Simulation summary

## YScInN₃ (I4mm, #107)
r2SCAN results
hole mass (harmonic mean over directions): 0.405 m_e

## ordered Ga₀.₇₅Al₀.₂₅N (Pm, #6), -2.25% biaxial strain in the (001) plane
GLLB-SC results
hole mass (harmonic mean over directions): 0.542 m_e

## Au₄NBr (P-43m, #215)
revPBE results
remark: doubtful
hole mass (harmonic mean over directions): 0.557 m_e

## Sn3S2Se4, sheet, -0.8% biaxial strain in its plane
optB88-vdW results
hole mass (harmonic mean over directions): 0.449 m_e
energy relative to the unstrained cell: 1.369 meV/atom
mean in-plane stress, positive in tension: -0.650 N/m

## Mg4CuGaO6 (P2/m), at 8 GPa
PBEsol results
remark: doubtful
hole mass (harmonic mean over directions): 3.236 m_e

## TiSn2S5Se (P3m1)
r2SCAN results
hole mass (harmonic mean over directions): 0.565 m_e

## ordered WSe₁.₅S₀.₅, isolated sheet, +2% uniaxial strain along a shortest lattice vector
GFN1-xTB (tight binding) results
hole mass (harmonic mean over directions): 0.762 m_e
energy relative to the unstrained cell: 3.919 meV/atom
uniaxial stress, positive in tension: 1.981 N/m

## MgCd3S4 (R3m), +0.8% uniaxial strain along [0001]
PBE results
remark: doubtful: the differences between the cells may be largely numerical noise or rounding
hole mass (harmonic mean over directions): 0.419 m_e